amorphous In-Ga-O with In:Ga = 3:1, In atom (bonded to 6 O; 3.80 Å from the defect) at interstitial H (charge +1; as a hydroxyl; nearest metals Ga at 2.4 Å, In at 2.5 Å, Ga at 2.5 Å, In at 2.6 Å and In at 3.3 Å)
functional: r2SCAN meta-GGA
remark: such values missed their lab check, which had only other elements; a learned potential made the glass
nuclear quadrupole interaction constant C_Q(¹¹⁵In): -245 MHz
quadrupolar asymmetry parameter ηQ: 0.24

In2O3 with an amorphous structure, In atom (bonded to 5 O; 2.63 Å from the defect) at interstitial H (charge +1; as a hydroxyl; nearest metals In at 2.6 Å, In at 2.6 Å, In at 2.6 Å, In at 3.1 Å and In at 3.5 Å)
functional: LAK on r2SCAN geometries
remark: such values missed their lab check, which had only other elements; a learned potential made the glass
nuclear quadrupole interaction constant C_Q(¹¹⁵In): 201 MHz